Computed values

| Compound | Space group | System | Functional | Result |
|---|---|---|---|---|
| Pd₄La₃Ge₄ | #71 | - | GGA-PBEsol | volume 20.7 Å³ per atom |
| GdBaRbH₆ | #190 | - | r²SCAN | energy of formation -0.55 eV per atom |
| Ni₂Li₅H₁₃ | #8 | - | r²SCAN | density 1.76 g/cm³; energy above competing phases 32 meV/atom; cohesive energy 2.63 eV/atom |
| rubidium lead fluoride | #62 | - | r²SCAN | net moment 0.00 μB per atom |
| iron mononitride | #186 | double counting: following, kelvin: 600 | PBEsol+DMFT at 600 K | magnetic ions' share of the states at the poorer edge of the gap by DMFT, taken as 0 if there is no gap or a wide band sets it 64 % |
| CaCs₂F₄ | #139 | - | r²SCAN | energy of formation -3.49 eV per atom |
| MnFeO₄H | #4 | - | r²SCAN+U | energy of formation -1.58 eV per atom |
| Ga₂CdSiAs₄ | #121 | - | r²SCAN+rVV10 | energy of formation -0.30 eV per atom |
| La₂TeS₃ | #28 | - | r²SCAN+rVV10 | net moment 0.00 μB per atom |
| spinel zinc ferrite | #227 | - | GGA-PBE | net moment 0.00 μB per atom |
| WReOsB | Cmc21 | - | r²SCAN | computed band gap 0.00 eV |
| BeLi₂Cl₄ | #82 | - | r²SCANh | computed band gap 7.53 eV |
| Lu3C2Cl | P-3m1 | - | r²SCAN | computed band gap 0.51 eV |
| lithium calcium silicate | #121 | - | r²SCANh | computed band gap 7.15 eV |
| GaKB₂O₅ | #5 | - | HSE | energy of formation -2.32 eV per atom |
| Co₂MnLi | #225 | - | r²SCAN | density 6.64 g/cm³; cohesive energy 3.29 eV/atom; states at Fermi level 0.91 per eV per atom |